First-principles data

Calculations on CsRbSnF6 [P-3m1, #164] (P-3m1 configuration, 100% heteroatomic pairs) with LDA yield a bulk modulus of 35 GPa.
With SevenNet-l3i5 (machine-learned potential), we obtain for MgCuZn2O4 [P3m1, #156] a bulk modulus of 114 GPa.
Calculations on Na2NiF6 [Fm-3m, #225] with PET-OMat-S (machine-learned potential) yield a bulk modulus of 29 GPa.
Calculations on Hf3InN4 [Pm-3m, #221] with PBE yield a bulk modulus of 226 GPa.